Calculated properties

| Compound | Space group | System | Method | Remark | Result |
|---|---|---|---|---|---|
| BiSrO₃ | - | thin film exposing the (112̄0) face, film thickness ~12 Å, plane indexed on the ordered lattice | DFT-r2SCAN | - | EA 3.83 eV |
| tetragonal TiPd₃La₂Ge₄ | P4̄m2 | - | DFT-PBEsol | - | near-Fermi-level density of states (DOS, window half-width ≈ 0.4 eV) 0.505 states/eV per atom |
| Tl2MnBr4Cl2 | I4/mmm | - | DFT-HSE06 | doubtful: it includes the strain energy of another functional's geometry | alloy formation enthalpy from the Fm3̄m parent compounds Tl₂MnBr₆ and Tl₂MnCl₆ -0.616 meV atom⁻¹ |
| rhombohedral Ni₂PtSi₃ | R3m | neutral antisite Si on the Pt sublattice, 24-atom supercell, referenced to the pure elements | LAK | doubtful: it includes the strain energy of another functional's geometry | ΔE_f 0.72 eV |